DFT results

ε-Bi2O3 (Pccn) by GGA-PBEsol -> elastic shear modulus 25 GPa, modulus of elasticity in tension 57 GPa; vs experiment: Bi2O3 (β (tetragonal)): Young's modulus 90 GPa (490 nm film on fused quartz, (021) oriented, nanoindentation)
orthorhombic PdPt3Sn4S4 (Pca2_1) by r2SCAN+rVV10 -> elastic shear modulus 65 GPa, modulus of elasticity in tension 166 GPa